First-principles data

## MgZrN2 (space group R-3m, no. 166)
r2SCAN+SOC results
σ/τ at zero doping and T = 900 K: 0.0025 ×10¹⁸ per Ω m s

## C40 TaSi2 (space group P6422)
PBEsol+SOC results
phonon energy ħω below which 50% of the resistivity ρ(77 K) arises: 16 meV

## TaNbO5 (space group Cc, no. 9), temperature: 600 K
DFT-r2SCAN results
cubic force at classical thermal amplitudes (% of harmonic): 19
four-phonon percentage of the total scattering rate of heat-carrying phonons: 18
Wigner coherence term as a percentage of total κ_L: 45

## Mo3Al8 (space group C2/m), at 300 K
DFT-r2SCAN results
cubic force at classical thermal amplitudes (% of harmonic): 12
four-phonon percentage of the total scattering rate of heat-carrying phonons: 3
Wigner coherence term as a percentage of total κ_L: 3

## La4CuO7 (space group C2/m, no. 12)
DFT-HSE06 results
ε_∞: 4.50
refraction index: 2.12
birefringence Δn: 0.201
sub-gap reflectivity R: 0.129
electronic polarizability α_e: 23.4 Å³ per formula unit

## NiTa2O6 (space group P321)
r2SCAN+U and HSE06 results
largest thickness-shear coupling k²: 0.5 %
maximum clamped-film piezoelectric constant e_31,f: 0.87 C m⁻²
max. energy harvesting FoM: 4.0 GPa

## Cs2MoSe4 (space group Pnma)
r2SCAN+rVV10 results
Se rms displacement from equilibrium along a, ⟨u_a²⟩^(1/2), at 298 K: 0.163 Å
b-axis RMS displacement of Se at 298 K: 0.166 Å
rms displacement of Se along c at 298 K: 0.178 Å

## AgCuAl2Te4 (space group I-4, no. 82)
r2SCAN+rVV10 results
rms displacement of Ag along c at 298 K: 0.151 Å
root mean square atomic displacement (Ag, ⊥ c, 298 K): 0.152 Å
rms displacement of Cu along c at 298 K: 0.140 Å
root mean square atomic displacement (Cu, ⊥ c, 298 K): 0.139 Å
rms displacement of Al along c at 298 K: 0.109 Å
root mean square atomic displacement (Al, ⊥ c, 298 K): 0.113 Å

## VP2O7 (space group Fdd2), at 300 K
r2SCAN+U results
lattice thermal conductivity (κ_l) along [100]: 3.0 W/(m·K)
κ_L along b: 3.0 W/(m·K)
phonon thermal conductivity parallel to c: 2.6 W/(m·K)

## Mg3CdTe4 (space group P-4m2, no. 115)
DFT-r2SCAN results
powder d_eff: 15.3 pm/V
d_max for E(2ω) ∥ E(ω): 20.9 pm/V
Miller's ratio: 0.171 pm/V

## YAsS4 (space group P-1)
r2SCAN+rVV10 results
average phonon frequency of the Y atoms: 139 1/cm
average phonon frequency of the As atoms: 224 1/cm
average phonon frequency of the S atoms: 239 1/cm

## YNi4In (space group F-43m)
DFT-r2SCAN results
temperature coefficient of resistance (TCR) at 300 K: 0.36 % per K
ρ(77 K): 3.8 μΩ·cm
electrical resistivity ρ at 300 K of a 8 nm wire oriented along the most favourable of the three axes: 40 μΩ·cm
current-weighted MFP at 300 K: 5.8 nm
τ_Drude (300 K): 19 fs
κ_e (Wiedemann–Franz, 300 K): 29 W/(m·K)

## BiNiSbO6 (space group P42nm), at 300 K
r2SCAN+U results
lattice thermal conductivity along the a axis within a single 100 nm grain: 8.7 W/(m·K)
grain-interior phonon thermal conductivity parallel to b at 100 nm grain size: 8.7 W/(m·K)
c-axis κ_ph within one 100 nm crystallite: 7.9 W/(m·K)

## BiAsS3 (space group Pnma)
HSE06+SOC results
thermopower of the undoped material at 900 K assuming DOS-proportional scattering: -663 μV K⁻¹

## calcium-intercalated graphite (CaC6)
HSE06+SOC results
intrinsic a-axis thermopower at 300 K: -2 μV K⁻¹
intrinsic a-axis thermopower at 600 K: -4 μV K⁻¹
intrinsic a-axis thermopower at 900 K: -6 μV K⁻¹
Seebeck tensor component S_cc at 300 K without doping: 2 μV K⁻¹
Seebeck tensor component S_cc at 600 K without doping: 2 μV K⁻¹
Seebeck tensor component S_cc at 900 K without doping: 2 μV K⁻¹

## As2P (space group C2/m)
HSE06+SOC results
intrinsic carrier density at 900 K: 1.2e+16 cm^-3